Simulation summary

Formula	System	Functional	Remark	Result
amorphous SiO2 with 4.1 OH per nm², carrying the product of O-H* + MoCp2H2 → O-MoH(C5H5)2* + H2	reaction MoH(C5H5)2* + H2 → MoH2(C5H5)2* + H* (with that H on an atom that held the fragment), 1.45 nm² supercell, gas pressure 10 Pa	transition-state theory on HSE06-D3(BJ)//r²SCAN+rVV10	not checked against measurements; an approximate top, which may be no true saddle; one patch of a glass that a learned potential made; the precursor's own reaction is doubtful; the slab has a lower form	kB T² d ln k/dT for the reaction from the adsorbed state at 250 °C 1.23 eV; lg(k/s⁻¹) for the reaction starting from the adsorbed state, 250 °C -0.2; base-10 logarithm of the per-site forward rate in s⁻¹ at 250 °C, assuming no reverse reaction -7.4
O-precovered Ru(0001) (θ = 0.25 ML, hcp hollows, 2×2 structure)	reaction Hf(NEtMe)4 → C12H31HfN4* + H* (by C-H scission, on the surface's metal atoms; Hf(NEtMe)4 = tetrakis(ethylmethylamido)hafnium), 1.01 nm² supercell, gas pressure 10 Pa	transition-state theory on optB88-vdW//r²SCAN+rVV10	r2SCAN+rVV10 missed its lab check on sticking probabilities; crowded by its periodic images; with estimated vibrations	kB T² d ln k/dT for the reaction from the adsorbed state at 250 °C 0.26 eV; lg(k/s⁻¹) for the reaction starting from the adsorbed state, 250 °C 11.7; lg(k_rev/s⁻¹), T = 250 °C 12.7; log10 of the reactive sticking coefficient at 250 °C 0.0
OH- and NH-terminated β-Si3N4(0001) (6.0 OH/nm², 6.0 NH/nm²)	reaction Mo(CO)6 → Mo(CO)5* + CO, 1.50 nm² supercell, gas pressure 10 Pa	transition-state theory on r²SCAN+rVV10	this method missed its lab check on sticking probabilities; the slab has a lower form	kB T² d ln k/dT for the reaction from the adsorbed state at 250 °C 1.49 eV; lg(A/s⁻¹) for the forward reaction of the adsorbed reactant, T = 250 °C 13.2; lg(k/s⁻¹) for the reaction starting from the adsorbed state, 250 °C -1.2; lg(k_rev/s⁻¹), T = 250 °C 8.1; log10 of the reactive sticking coefficient at 250 °C -13.1
a-HfO2 with an OH site density of 6.7 sites/nm²	reaction Ru(tmm)(CO)3 → Ru(tmm)(CO)2* + CO (Ru(tmm)(CO)3 = tricarbonyl(trimethylenemethane)ruthenium) at a full inhibitor layer of aniline (bound by aniline + OH* → C6H6N* + H2O; 4.2 per nm²), 1.19 nm² supercell, gas pressure 10 Pa	transition-state theory on r²SCAN+rVV10	not checked against measurements; a surface atom is drawn up, over an unknown barrier; from a constrained structure, not a true saddle; one patch of a glass that a learned potential made; with estimated vibrations	kB T² d ln k/dT for the reaction from the adsorbed state at 250 °C 3.48 eV; lg(A/s⁻¹) for the forward reaction of the adsorbed reactant, T = 250 °C 13.2; lg(k/s⁻¹) for the reaction starting from the adsorbed state, 250 °C -20.4; log10 of the reactive sticking coefficient at 250 °C -34.3